Simulation summary

We ran r²SCAN on HSE06 geometries on Al on C's site next to Be on C's site in C (Fd-3m) (charge +1, spin 1, about C3v symmetry, nucleus: C with 3 C at 1.50 to 1.52 Å and 1 Al at 1.96 Å, with the most spin, mean of 3 alike) (remark: in a test radical the isotropic part was over 25% off the all-electron value) and found that its ¹³C Fermi contact term a is 36.3 MHz and its ¹³C anisotropic hyperfine parameter b (A∥ = a + 2b) is 16.6 MHz.
When a B–B defect pair (B_Si–B_C) in 3C-SiC (No. 216) (3C polytype, charge +1, spin 1/2, about Cs symmetry, nucleus: C with 4 Si at 1.88 to 1.89 Å, 6.16 Å from the atom with the most spin, mean of 2 alike) is calculated with hybrid DFT (HSE06) (remark: probably depends on the cell's size), the ¹³C Fermi contact term a is 2.67 MHz, the ¹³C anisotropic hyperfine parameter b (A∥ = a + 2b) is 2.41 MHz, the spin density integrated over the atom's Voronoi cell is 0.021 electrons, the s-orbital spin population in the atom's PAW sphere is 0.001 electrons and the local p-channel spin population (PAW-sphere projection) is 0.013 electrons.